Calculated properties

Calculations on [Ce(C₅H₇O₂)(H₂O)₆]³⁺(aq) (square antiprismatic, singlet, ligand bound by 2 carbonyl O; ligand, in any protonation state: acetylacetonate) with B3LYP-D4/C-PCM with no outer waters yield a bond length from Ce to the ligand's carbonyl O of 2.228 Å, a shortest bond length from Ce to water of 2.468 Å and a longest bond length from Ce to water of 2.519 Å.